PBEsol (partly with r2SCAN force constants) + T-matrix and Boltzmann transport run on β-trisilicon tetranitride, potassium-on-silicon substitution (K(Si)), defect charge -3, off-center K resembling an interstitial next to a vacancy, scattering by free carriers excluded, 1e20 defects per cm³, mean over crystal directions (remark: the same calculation in r2SCAN missed its lab check on dopants that give free carriers; the defect's scattering is probably a little low; this method makes the pure crystal's conductivity far too high; rough, as a distortion around the defect is nearly unstable) finished: added thermal resistivity at 300 K = 9.7 m K/kW